Computed values

DFT (r2SCAN) run on underdense amorphous InGaZnO4 of density 4.75 g/cm³, O atom (bonded to 2 In and 1 Ga; 2.82 Å from the defect) at an O vacancy holding one H (charge -1; as H on metal; the missing O was bonded to 2 In and 1 Ga; nearest metals Ga at 1.6 Å, In at 2.3 Å, Ga at 3.3 Å, In at 3.6 Å and In at 3.7 Å) (remark: not checked against measurements; a learned potential made the glass; metals trap two of the electrons, and in HSE06 such forms are almost never as stable as charge +1; without the cell's charged background, about 0.2 eV higher per unit of positive charge; with the core hole its sign may differ) finished: O 1s binding energy shift without final-state effects, relative to the O average in the defect-free film = 0.02 eV, initial-state O 1s core-level binding energy shift relative to the same atom in the defect-free structure = 0.04 eV
DFT (r2SCAN) run on amorphous multicomponent oxide with In, Ga and Zn cations in a mole ratio of 4:1:1, O atom (bonded to 3 In; 3.11 Å from the defect) at an O vacancy (charge 0; the missing O was bonded to 3 In and 1 Zn; nearest metals Zn at 1.9 Å, In at 2.0 Å, In at 2.1 Å, In at 2.3 Å and In at 3.7 Å) (remark: not checked against measurements; a learned potential made the glass; it may ionize in a larger cell; with the core hole its sign may differ) finished: O 1s binding energy shift without final-state effects, relative to the O average in the defect-free film = -0.24 eV, initial-state O 1s core-level binding energy shift relative to the same atom in the defect-free structure = 0.18 eV
DFT (r2SCAN) run on amorphous multicomponent oxide with In, Ga and Zn cations in a mole ratio of 5:1:6, O atom (bonded to 1 In and 2 Zn; 3.58 Å from the defect) at interstitial H (charge +1; as a hydroxyl; nearest metals Zn at 2.5 Å, In at 2.5 Å, Ga at 2.6 Å, Zn at 2.7 Å and Zn at 3.0 Å) (remark: not checked against measurements; a learned potential made the glass; includes a lasting rearrangement of the glass; without the cell's charged background, about 0.2 eV higher per unit of positive charge; with the core hole its sign may differ) finished: O 1s binding energy shift without final-state effects, relative to the O average in the defect-free film = -0.52 eV, initial-state O 1s core-level binding energy shift relative to the same atom in the defect-free structure = 0.14 eV
DFT (r2SCAN) run on amorphous multicomponent oxide with In, Ga and Zn cations in a mole ratio of 2:2:1, O atom (bonded to 2 Ga; to 2 Ga and 1 Zn without the defect; 1.34 Å from the defect) at interstitial H (charge -1; as a hydroxyl; nearest metals Zn at 2.3 Å, Ga at 2.4 Å, Ga at 2.4 Å, In at 2.8 Å and In at 2.9 Å) (remark: not checked against measurements; a learned potential made the glass; it may ionize in a larger cell; metals trap two of the electrons, and in HSE06 such forms are almost never as stable as charge +1; without the cell's charged background, about 0.2 eV higher per unit of positive charge; with the core hole its sign may differ) finished: O 1s binding energy shift without final-state effects, relative to the O average in the defect-free film = -0.55 eV, initial-state O 1s core-level binding energy shift relative to the same atom in the defect-free structure = -1.11 eV
DFT (r2SCAN) run on amorphous multicomponent oxide with In, Ga and Zn cations in a mole ratio of 1:2:1, O atom (bonded to 1 In and 2 Ga; 3.63 Å from the defect) (the lower in shift of 2 such) at an O vacancy holding two H (charge 0; as two H on metals; the missing O was bonded to 1 Ga and 3 Zn; nearest metals Zn at 1.7 Å, Zn at 1.9 Å, Zn at 1.9 Å, Ga at 2.4 Å and In at 3.5 Å) (remark: not checked against measurements; a learned potential made the glass; includes a lasting rearrangement of the glass; with the core hole its sign may differ) finished: O 1s binding energy shift without final-state effects, relative to the O average in the defect-free film = 0.05 eV, initial-state O 1s core-level binding energy shift relative to the same atom in the defect-free structure = 0.34 eV
DFT (r2SCAN) run on amorphous multicomponent oxide with In, Ga and Zn cations in a mole ratio of 2:1:1, O atom (bonded to 2 In and 1 Zn; 3.03 Å from the defect) at an O vacancy holding one H (charge -1; as H on metal; the missing O was bonded to 4 In; nearest metals In at 1.9 Å, In at 2.4 Å, In at 2.7 Å, In at 2.9 Å and In at 3.5 Å) (remark: not checked against measurements; a learned potential made the glass; it may ionize in a larger cell; metals trap two of the electrons, and in HSE06 such forms are almost never as stable as charge +1; without the cell's charged background, about 0.2 eV higher per unit of positive charge; with the core hole its sign may differ) finished: O 1s binding energy shift without final-state effects, relative to the O average in the defect-free film = -0.18 eV, initial-state O 1s core-level binding energy shift relative to the same atom in the defect-free structure = 0.10 eV
DFT (r2SCAN) run on amorphous multicomponent oxide with In, Ga and Zn cations in a mole ratio of 2:3:1, O atom (bonded to 2 In and 1 Ga; 2.90 Å from the defect) at an O vacancy (charge +2; the missing O was bonded to 1 In, 1 Ga and 1 Zn; nearest metals In at 2.8 Å, Zn at 2.9 Å, Ga at 3.1 Å, In at 3.3 Å and Ga at 3.5 Å) (remark: not checked against measurements; a learned potential made the glass; includes a lasting rearrangement of the glass; without the cell's charged background, about 0.2 eV higher per unit of positive charge; with the core hole its sign may differ) finished: O 1s binding energy shift without final-state effects, relative to the O average in the defect-free film = -0.11 eV, initial-state O 1s core-level binding energy shift relative to the same atom in the defect-free structure = 0.31 eV
DFT (r2SCAN) run on amorphous multicomponent oxide with In, Ga and Zn cations in a mole ratio of 1:3:6, O atom (bonded to 1 In and 3 Zn; 3.40 Å from the defect) at an O vacancy (charge +2; the missing O was bonded to 2 In, 1 Ga and 1 Zn; nearest metals In at 2.0 Å, Zn at 2.2 Å, Ga at 2.3 Å, In at 2.7 Å and Zn at 3.3 Å) (remark: not checked against measurements; a learned potential made the glass; includes a lasting rearrangement of the glass; without the cell's charged background, about 0.2 eV higher per unit of positive charge; with the core hole its sign may differ) finished: O 1s binding energy shift without final-state effects, relative to the O average in the defect-free film = 0.19 eV, initial-state O 1s core-level binding energy shift relative to the same atom in the defect-free structure = 0.38 eV